formula	space group	case	functional	electron effective mass m* [m_e]
NbTaY₂O₈	C2	+1.5% uniaxial strain parallel to [001]	PBE	3.18